Calculated properties

r2SCAN meta-GGA run on Lu4Y4C3N [C2/m, monoclinic] finished: E_f = -0.71 eV atom⁻¹